Computed values

[r2SCAN ΔSCF on r2SCAN+rVV10 geometries] bare (-111) surface of monoclinic ZrO2, surface Zr atom (bonded to 6 O, and to Cl of the adsorbate; 1.4 Å below the adsorbate-free surface's top heavy atom) beside intact adsorbed Cl2, 0.75 nm⁻² coverage (remark: its lab check passed, but had no case like this; at best metastable, as a reacted form is lower; less sure for a transition metal in a compound): binding energy offset of the zirconium 3d5/2 photoemission peak from the substrate's own peak = 0.01 eV, Zr 3d5/2 BE shift from the substrate line (initial-state part only) = -0.04 eV, final-state component of the Zr 3d5/2 CLS (referenced to the substrate line) = 0.05 eV
[r2SCAN ΔSCF on r2SCAN+rVV10 geometries] bare (110) face of GaAs, Zr atom (bonded to 3 N and 5 C, and to As of the surface) of intact adsorbed ZrCp(NMe2)3, 0.74 nm⁻² coverage (remark: not checked against measurements; less sure for a transition metal in a compound): Zr 3d5/2 CLS relative to gas-phase ZrCp(NMe2)3 reference (Zr bonded to 3 N and 5 C) = 0.41 eV, initial-state part of the Zr 3d5/2 shift (relative to Zr bonded to 3 N and 5 C in gaseous ZrCp(NMe2)3) = 1.72 eV, final-state (screening) part of the Zr 3d5/2 shift (relative to Zr bonded to 3 N and 5 C in gaseous ZrCp(NMe2)3) = -1.31 eV